With DFT (r2SCAN), we obtain for Al3GaSb2As2 (space group Amm2) a me* of 0.13 m_e.

With hybrid DFT (HSE06), we obtain for the (100) surface of Ba2CuGe2O7 (space group P-421m) (8.5 Å film) a largest on-site spin moment of 0.676 μ_B.

Calculations on RuNiGaAl (space group Pmmm) with SevenNet-l3i5 (machine-learned potential) yield a polycrystalline shear modulus in the Voigt-Reuss-Hill approximation of 48.92 GPa, a Hill-averaged Young's modulus of 134.4 GPa and an isotropic Poisson ratio (VRH) of 0.374.

With hybrid DFT (HSE06), we obtain for the (100) surface of SrMnSb2 (space group P4/nmm) (4.4 Å film) (remark: not the ground state) a magnetic moment per atom of 1.22 μ_B/atom.

With DFT (PBEsol), we obtain for Sr2Ca2SiGe3N4 (space group Pm) a volume per atom of 16.5 Å^3/atom.

With DFT (LDA), we obtain for HfNiGe (space group F-43m) a birefringence Δn (ne − no) of 0.000.

Calculations on a (10-11)-oriented surface of Au4InGa2 (space group R-3m) (7.3 Å slab) with DFT (r2SCAN) yield a surface energy σ of 0.64 J m-2.

With DFT (r2SCAN), we obtain for a (100)-oriented surface of Y3Pd2 (space group P4/mbm) (7.7 Å slab) a DOS near EF (about ±0.2 eV) of 1.086 states/eV per atom.

With PET-MAD-S 1.6 (machine-learned potential), we obtain for the (110) surface of TiPdZn2 (space group F-43m) (10.8 Å film) a surface energy σ of 1.65 J m-2.

With GAM, we obtain for VTaO4 (space group P21/c) (remark: doubtful: it includes the strain energy of another functional's geometry) a ΔHf of -2.17 eV per atom.

With DFT (PBEsol), we obtain for La substituting for Sr in SrCa7 (space group Fm-3m) (1 in 4) an energy of substitution of 0.35 eV.

Calculations on a (100)-oriented surface of Pd5Au (space group Cmmm) (7.8 Å slab) with SG4 yield a theoretical band gap of 0.00 eV.

Calculations on a (001)-oriented surface of KTaO3 (space group C2/c) (10.5 Å slab) with hybrid DFT (HSE06) yield an ionization energy of 7.11 eV.

Calculations on Sc6WSi7 (space group P-1) (close pair) with hybrid DFT (HSE06) (remark: doubtful: the average over energy may be far from the value at the Fermi level itself, and can even change the other way) yield a DOS near EF (about ±0.4 eV) of 0.362 states/eV per atom.

With MACE-MPA-0 (machine-learned potential), we obtain for the Sn_{Ga} defect (site 3 of 4) in CdGa5Al5O16 (space group Cm) (1 of 5 replaced) an energy of substitution of 1.87 eV.

Calculations on InCdTiCl6 (space group P312) with DFT (r2SCAN) yield a hole conductivity effective mass (directional harmonic mean) of 4.178 m_e and a largest on-site spin moment of 0.880 μ_B.